DFT results

Compound, Space group, Case, Functional, Result
(010) BaB₂O₄ surface, "Aea2, #41", -, r2SCAN+rVV10, ionization potential 5.76 eV
cesium rubidium silver phosphide (Cs₃Rb₂AgP₂), "P6₃/mmc, #194", -, r²SCAN, volume 39.6 Å³ per atom
La6Sc4Al5SiO23N, C2, -, HSE, volume 12.8 Å³ per atom
Zn4As2Se, I-42d, (111) surface, r2SCAN+rVV10, surface energy 0.55 J/m²